rev-vdW-DF2 predicts that an ordered monolayer of the carboxylic acid C11H5F17O2 (R-COOH → RCOO* + ½ H2, R = 1H,1H,2H,2H-perfluorodecyl) on bare Cu(100) surface (remark: not checked against measurements; a small difference, which magnifies errors) has a differential reaction energy per molecule from 2.25 to 2.63 molecules/nm² (negative = favorable) of -1.6 eV and a differential reaction energy per molecule from 2.63 to 3.16 molecules/nm² (negative = favorable) of -0.9 eV.
RPBE//r2SCAN+rVV10 predicts that an inhibitor layer of butanethiol (bound by BuSH → C4H9* + S* + ½ H2) on clean W(110) surface (1.48 nm² of surface per supercell) (remark: r2SCAN+rVV10 missed its lab check on layers' densities and losses; its electronic state is in doubt; the first product reacted further; this form may be reached only by further steps) has a differential adsorption reaction energy per molecule, 2.7 → 3.4 molecules/nm² (negative = exothermic) of -1.01 eV.
BEEF-vdW on rev-vdW-DF2 geometries predicts that an ordered monolayer of the carboxylic acid C12H24O3 (R-COOH → RCOO* + H*, R = 11-hydroxyundecyl, H* on a surface anion) on unfunctionalized Cu2O(111) (remark: not checked against measurements; a non-stoichiometric surface may be more stable; a small difference, which magnifies errors; at one density or more, not every molecule is bonded to the surface; at one density or more, protons moved, so the layer isn't quite the equation's product; at one density or more, includes a rearrangement of the surface) has a differential reaction energy per molecule from 3.23 to 4.84 molecules/nm² (negative = favorable) of -1.3 eV.
optB88-vdW on rev-vdW-DF2 geometries gives an ordered monolayer of the silanetriol C11H26O3Si (O-H* + R-Si(OH)3 → O-Si(OH)2R* + H2O, R = undecyl) on hydroxylated α-cristobalite SiO2(101) with 4.9 OH/nm² as single silanols (remark: not checked against measurements; the silanes aren't cross-linked; a small difference, which magnifies errors) a differential reaction energy per molecule from 2.45 to 4.90 molecules/nm² (negative = favorable) of -2.0 eV.